surface reaction CH3CH(CH)NCHCNC(CH2)CH2_ads → CH3CH(C)NCHCNC(CH2)CH2_ads + H_ads on single-crystal Ni(111)
functional: RPBE//rev-vdW-DF2
remark: not checked against measurements
reaction energy (each species adsorbed separately): -0.16 eV